- Ca3Mg2NbO6 (C2): OFR2 (remark: doubtful: it includes the strain energy of another functional's geometry) ΔE$_{mix}$ vs. C2/m Mg$_5$NbO$_6$ and C2/m Ca$_5$NbO$_6$ 36.09 meV/atom